Formula  Space group  System  measured  Theory  Remark  Result
CuFeBr2I2  P1  +2% biaxial strain in the (010) plane  -  r2SCAN meta-GGA  doubtful  m_h* (harmonic average over directions) 1.813 m_e
Al₂LaO₆Sc  P4/mmm  sheared by +1.5% between the [100] and [001] axes  -  DFT (PBEsol)  -  m_h* (harmonic average over directions) 0.767 m_e; E_strain 0.910 meV/atom; shear stress τ 1.924 GPa
CuGaO₆Si₂  R3  -2% biaxial strain parallel to (0001)  -  DFT-LDA  doubtful  m_h* (harmonic average over directions) 4.811 m_e
ordered Cs₀.₅K₀.₅CaBi  P4mm  -  -  LDA+SOC  doubtful  m_h* (harmonic average over directions) 0.754 m_e
C4H5N3O2  P1  +2% uniaxial strain along [010]  -  r2SCAN meta-GGA  -  m_h* (harmonic average over directions) 1.766 m_e
wurtzite cadmium telluride  -  sheared by +1.2% between the [112̄0] and [11̄00] axes  unstrained CdTe (zincblende, F-43m): hole mass = 0.66 m_e (77 K)  r2SCAN meta-GGA  -  m_h* (harmonic average over directions) 0.259 m_e; E_strain 0.195 meV/atom; shear stress τ 0.158 GPa
C₂H₃AuClN  P2₁/m  under 0.5 GPa pressure  -  optB86b-vdW  -  m_h* (harmonic average over directions) 2.696 m_e
Mg2Zn3S2Se3  Imm2  +1% biaxial strain in the (010) plane  -  r2SCAN meta-GGA  -  m_h* (harmonic average over directions) 0.512 m_e; E_strain 1.633 meV/atom; mean biaxial stress (tension positive) 1.145 GPa